Calculated properties

At the PBEsol + non-self-consistent spin-orbit coupling on rescaled r2SCAN geometries level, a freestanding [100]-oriented nanowire, 0.76 nm in diameter, of HfN (Fm-3m, #225) (18 atoms per unit cell, composition Hf9N9) shows a density of states at the Fermi level of 0.549 states/(eV atom).